Simulation summary

one Mo atom on free-standing monolayer 1H-NbS2 with two S vacancies, one in each face and as close as they can be, at the transition state for passing through | rev-vdW-DF2 | distance from the sheet's mid-plane 0.56 Å | Bader charge of Mo 0.16 e | Hirshfeld moment of Mo 0.00 μB | net spin moment 0 μB | shortest Mo-Nb distance 2.36 Å | shortest Mo-S distance 2.49 Å
one Xe atom on free-standing monolayer h-BN with a four-atom hole (one N and its three neighbours) whose 6 rim atoms are replaced by O, at the transition state for passing through | r2SCAN+rVV10 | distance from the sheet's mid-plane 0.10 Å | lateral distance from the defect's centre 0.06 Å | Bader charge of Xe 0.06 e | shortest distance from the guest Xe to the sheet's O 2.79 Å | widening of the opening (mean in-plane move of the nearest atoms away from the guest) 0.15 Å | largest displacement of an atom of the sheet 0.94 Å
one Sc atom on free-standing graphene with a divacancy whose 4 rim atoms are each terminated by one H, where it lands | r2SCAN+rVV10 (remark: this method missed its lab check) | distance from the sheet's mid-plane 1.04 Å
single Cu atom on freestanding monolayer h-BN with a single B vacancy whose 3 rim atoms are exchanged for O, where it lands | r2SCAN+rVV10 (remark: this method missed its lab check) | distance from the sheet's mid-plane 1.77 Å
one Ti atom on free-standing graphene with a single C vacancy, at 2% biaxial tension, at the transition state for passing through | r2SCAN+rVV10 | distance from the sheet's mid-plane 0.13 Å | Bader charge of Ti 1.77 e | Hirshfeld moment of Ti 0.00 μB | net spin moment 0 μB | shortest Ti-C distance 1.83 Å | deformation energy of the sheet 2.29 eV
Al (single atom) / pristine free-standing graphene, where it lands | r2SCAN+rVV10 (remark: this method missed its lab check) | distance from the sheet's mid-plane 2.08 Å
lone cesium atom on a free-standing one-layer 1H-TaS₂ membrane with one vacant S column (two S atoms missing), at the transition state for passing through | rev-vdW-DF2 | distance from the sheet's mid-plane 0.02 Å | Bader charge of Cs 0.62 e | Hirshfeld moment of Cs 0.00 μB | net spin moment 0 μB | shortest Cs-Ta distance 2.91 Å | shortest Cs-S distance 3.08 Å
one Au atom adsorbed on 4% biaxially tensile-strained free-standing monolayer h-BN with a single B vacancy, where it lands | r2SCAN+rVV10 (remark: this method missed its lab check) | distance from the sheet's mid-plane 1.04 Å
single chromium atom on free-standing graphene with a four-atom vacancy centred on one C with its three neighbours, its 6 edge atoms each bonded to one H, at the transition state for passing through | r2SCAN+rVV10 (remark: a lower path may be missing) | distance from the sheet's mid-plane 0.42 Å | Bader charge of Cr 1.03 e | Hirshfeld moment of Cr 4.02 μB | net spin moment 4 μB | shortest Cr-C distance 2.08 Å | deformation energy of the sheet 1.11 eV
single Ni atom on unsupported pristine single-layer graphene at 2% equibiaxial tensile strain, where it lands | r2SCAN+rVV10 (remark: this method missed its lab check) | distance from the sheet's mid-plane 1.48 Å
Re (single atom) / free-standing pristine 1L 1T-ZrS₂, at the transition state for passing through | r2SCAN+rVV10 | distance from the sheet's mid-plane 0.26 Å | Bader charge of Re 0.25 e | Hirshfeld moment of Re 0.60 μB | net spin moment 1 μB | shortest Re-S distance 2.36 Å | shortest Re-Zr distance 2.51 Å
K/1H-WSe₂ free-standing monolayer with a four-Se vacancy cluster made of two adjacent empty columns (one K atom), where it lands | r2SCAN+rVV10 (remark: this method missed its lab check) | distance from the sheet's mid-plane 3.35 Å
one Ag atom on free-standing pristine monolayer 1H-MoS2, at 4% biaxial tension, where it lands | r2SCAN+rVV10 (remark: this method missed its lab check) | distance from the sheet's mid-plane 3.17 Å
Mn single atom + V_S(top) + V_S(bottom), nearest pair, in free-standing 1T-PtS₂ monolayer, at the transition state for passing through | r2SCAN+rVV10 | distance from the sheet's mid-plane 0.01 Å | Bader charge of Mn 1.19 e | Hirshfeld moment of Mn 3.29 μB | net spin moment 3 μB | shortest Mn-S distance 2.22 Å | shortest Mn-Pt distance 2.33 Å
one Ca atom on free-standing graphene with a four-atom hole (one C and its three neighbours), at the transition state for passing through | r2SCAN+rVV10 | distance from the sheet's mid-plane 0.00 Å | Bader charge of Ca 1.50 e | Hirshfeld moment of Ca 0.00 μB | net spin moment 0 μB | shortest Ca-C distance 2.36 Å | deformation energy of the sheet 0.46 eV
one Zn atom on free-standing monolayer 1H-MoS2 with Re in place of one Mo, where it lands | r2SCAN+rVV10 (remark: this method missed its lab check) | distance from the sheet's mid-plane 4.27 Å